DFT results

Task: estimate the BEEF-vdW result for vanadium replacing Nb in orthorhombic MoNbB2 (Amm2, orthorhombic) (1/7 substitution).
Answer: mean density of states in a window of roughly ±0.4 eV centred on EF 0.400 states/eV per atom

Q: What does rev-vdW-DF2 give for the Ge_{Te} defect (6-fold site) in Bi2Te3-type indium sesquitelluride (R-3m, rhombohedral) (1/21 substitution)?
A: The mean density of states in a window of roughly ±0.4 eV centred on EF is 0.487 states/eV per atom.

Task: estimate the HSE06 result for the V_{In}[0] defect (next to 6 In, 4 Ti and 2 Zr) in tetragonal In5Ti2Zr (I4/mmm, tetragonal) (32 atoms per supercell).
Answer: mean density of states in a window of roughly ±0.4 eV centred on EF 0.461 states/eV per atom

Q: What does HSE06 give for the Al_{Nb} defect (next to 6 S) in trigonal Pt3Nb2S6Se4 (P3m1, trigonal) (1/6 substitution)?
A: The mean density of states in a window of roughly ±0.4 eV centred on EF is 0.196 states/eV per atom.